First-principles data

| crystal | space group | case | method | result |
|---|---|---|---|---|
| rhombohedral Y₃C₂Cl₂ | R3̄m | spin-orbit: if heavy | r2SCAN | logarithmic mean energy of the phonons that couple in r2SCAN, with any correction for spin-orbit coupling 27.1 meV; product of λ and the phonons' mean square energy in r2SCAN, with any correction for spin-orbit coupling 403 meV² |
| trigonal MgAl₂Si₂ | P3̄m1 | spin-orbit: if heavy | r2SCAN | logarithmic mean energy of the phonons that couple in r2SCAN, with any correction for spin-orbit coupling 18.3 meV; product of λ and the phonons' mean square energy in r2SCAN, with any correction for spin-orbit coupling 167 meV² |
| monoclinic Nb₄Mo₂C₅ | C2/m | spin-orbit: if heavy | r2SCAN | logarithmic mean energy of the phonons that couple in r2SCAN, with any correction for spin-orbit coupling 23.8 meV; London penetration depth without defects in r2SCAN, with any correction for spin-orbit coupling 72 nm; coherence length without defects in r2SCAN, with any correction for spin-orbit coupling 22 nm; spread of the superconducting gap over the Fermi surface in r2SCAN, with any correction for spin-orbit coupling 34 %; product of λ and the phonons' mean square energy in r2SCAN, with any correction for spin-orbit coupling 1197 meV² |
| tetragonal CoRhSi₄ | I4₁/amd | spin-orbit: if heavy | r2SCAN | logarithmic mean energy of the phonons that couple in r2SCAN, with any correction for spin-orbit coupling 17.6 meV; London penetration depth without defects in r2SCAN, with any correction for spin-orbit coupling 49 nm; coherence length without defects in r2SCAN, with any correction for spin-orbit coupling 225 nm; spread of the superconducting gap over the Fermi surface in r2SCAN, with any correction for spin-orbit coupling 47 %; product of λ and the phonons' mean square energy in r2SCAN, with any correction for spin-orbit coupling 412 meV² |